DFT results

According to PBEsol, Lu substituting for Y in MgYPt2P2 [P63/mmc] (1 in 6) has a density of states within about 0.4 eV of the Fermi level of 0.357 states/eV per atom.

According to r2SCAN, neutral V_Sn (site 2 of 3) in monoclinic Sn₅Pd₂Mg₄ [P2/m, monoclinic] (33-site supercell) has a density of states within about 0.4 eV of the Fermi level of 0.337 states/eV per atom.

According to TM, monoclinic Hf₂Zr₂S₆TeSe [Cm, monoclinic] has a density of states within about 0.4 eV of the Fermi level of 0.169 states/eV per atom.

At the OFR2 level, neutral Ta_W in orthorhombic MoWNbTa [Cmm2, orthorhombic] (36-site supercell) (remark: doubtful) shows a density of states within about 0.4 eV of the Fermi level of 0.746 states/eV per atom.

At the rVV10 level, Zr_Ca in cubic InCu₄Ca [F-43m, cubic] (substituted fraction x = 1/4) shows a density of states within about 0.4 eV of the Fermi level of 0.353 states/eV per atom.

According to r²SCAN+SOC, V [Im-3m] has a density of states within about 0.4 eV of the Fermi level of 1.590 states/eV per atom.

According to PBEsol, neutral V_O (5-fold site) in orthorhombic NiLaO₃ [Imma, orthorhombic] (40-site supercell) has a density of states within about 0.4 eV of the Fermi level of 0.438 states/eV per atom, a net spin moment of the cell of 0.000 μB and a largest spin moment on one atom of 0.000 μB.

At the r2SCAN level, tetragonal Ga₃AgBa [I4mm, tetragonal] shows a density of states within about 0.4 eV of the Fermi level of 0.413 states/eV per atom.